compound  space group  case  method  θD from elastic constants [K]
Ti4N2O5  I4cm  -  DFT (PBEsol)  771.0
CuRu5Nb4  C2/m, No. 12  -  r2SCAN meta-GGA  387.0
PdMoSe4  P21/c, No. 14  -  DFT (PBEsol)  338.5
TiTa2Si2C5  P3m1, No. 156  P3m1 order with 30% unlike pairs  PET-OMAD-S (machine-learned potential)  476.8
Ni3PdTi2HfP4  Pm, No. 6  on the lattice of HfTi2PdNi3As4  DFT (PBEsol)  417.9
HfSi3C4  Amm2  -  r2SCAN meta-GGA  626.8
PbGaPt10  Pmmm, No. 47  -  DFT (PBEsol)  222.2
WRhNi2  P4/mmm  -  r2SCAN meta-GGA  375.6